Within r2SCAN+rVV10, the reaction O-H* + TiCl4 → O-TiCl3* + HCl on methyl-terminated amorphous SiO2 with residual OH (2.8 Si-CH3 and 1.4 OH per nm²), a model of SiOCH (surface cell area 1.45 nm²) (remark: not checked against measurements; one patch of a glass that a learned potential made; the slab may have a lower form) is found to have a reaction energy (from the separated reactants to the adsorbed products) of -0.50 eV, a reaction energy (from the separated reactants to the separated products) of -0.19 eV and a desorption energy of the gaseous product of 0.31 eV.